Computed values

crystal & case & method & result \\
\hline
gaseous CuHF & name: fluorohydridocopper & ωB97X-D3(BJ) & Cu–H separation 1.481 Å; Cu–F separation 1.763 Å; angle subtended at Cu by F and H 180 degrees \\
CuCl + Si₂H₆ → CuH + SiH₃SiH₂Cl (gas-phase ligand exchange) & - & ωB97X-D3(BJ) & r_Cu–H (new bond in product 1) 1.49 Å; Mayer bond order (MBO) of the newly formed Cu–H bond in the first product 1.02; Hirshfeld stockholder charge on the first product's copper atom 0.20 e; new Si–Cl bond length in the second product 2.06 Å; Si-Cl Mayer BO (bond formed, product 2) 1.11; q_Hirshfeld(Si) at the reaction site in the second product 0.25 e \\
gaseous CuH2 & name: copper dihydride & ωB97X-D3(BJ) & central atom–ligand distance d(Cu–H) 1.518 Å; ∠H–Cu–H 121 degrees \\
the gas-phase ligand exchange CuCl + AlH(CH3)2 → CuH + Al(CH3)2Cl & - & ωB97X-D3(BJ) & r_Cu–H (new bond in product 1) 1.49 Å; Mayer bond order (MBO) of the newly formed Cu–H bond in the first product 1.02; Hirshfeld stockholder charge on the first product's copper atom 0.20 e; new Al–Cl bond length in the second product 2.11 Å; Al-Cl Mayer BO (bond formed, product 2) 1.14; Hirshfeld partial charge q(Al) in the second product 0.58 e \\
gas-phase ligand exchange Cu(dmap)2 + BH3 → CuH(dmap) + BH2OCH(CH2N(CH3)2)(CH3) & dmap: 1-dimethylamino-2-propoxide & ωB97X-D3(BJ) & r_Cu–H (new bond in product 1) 1.52 Å; Mayer bond order (MBO) of the newly formed Cu–H bond in the first product 0.94; Hirshfeld stockholder charge on the first product's copper atom 0.47 e; new B–O bond length in the second product 1.45 Å; B-O Mayer BO (bond formed, product 2) 1.68; Hirshfeld partial charge q(B) in the second product 0.02 e \\
gas-phase ligand exchange Cu(acac)2 + AlH(CH3)2 → CuH(acac) + Al(acac)(CH3)2 & acac: acetylacetonate & ωB97X-D3(BJ) & r_Cu–H (new bond in product 1) 1.50 Å; Mayer bond order (MBO) of the newly formed Cu–H bond in the first product 0.94; Hirshfeld stockholder charge on the first product's copper atom 0.52 e; new Al–O bond length in the second product 1.85 Å; Al-O Mayer BO (bond formed, product 2) 1.34; Hirshfeld partial charge q(Al) in the second product 0.50 e \\